First-principles data

* Ru(0001), with a quarter layer of O in hcp hollows (2×2), surface Ru atom (bonded to 9 Ru, and to N of the adsorbate; 1.1 Å below the adsorbate-free surface's top heavy atom) beside intact adsorbed HNEt2, coverage 0.99 per nm²: r2SCAN+rVV10 minimum Ru–Ru bond length 2.62 angstrom, longest Ru–Ru bond 2.73 angstrom, r(Ru_surf–N_ads) 2.31 angstrom